DFT results

- CuGa2SiN4 (P-6m2), +1.5% biaxial strain in the (0001) plane: MACE-MPA-0 (machine-learned potential) strain energy per atom 6.252 meV per atom, mean in-plane stress (negative in compression) 6.125 GPa
- TiW3 (R-3m): MACE-MPA-0 (machine-learned potential) ΔEf -0.07 eV atom⁻¹
- Y6ScGaN8 (C2/m): PBE ΔEf -1.47 eV atom⁻¹
- Au2Al (P63/mmc): PBE+D4 mean atomic volume 16.4 Å³/atom
- MgCo6P4 (P-6m2): LAK computed energy band gap 0.00 eV
- Mn5S4Se (R3m), on the lattice of Cd5S4Se: PBEsol (remark: doubtful: the gap is so narrow that the bands may be inverted) mh* (harmonic average over directions) 0.244 m0
- ordered Ge0.5Si0.5O2 (P21/c), uniaxial [001] strain of -0.75%: PBEsol longest center-to-vertex distance in the Si coordination polyhedron 1.837 Å, mean ε_trans 0.211 %
- AlGaAsP (Pmm2): PBE me* 0.14 m0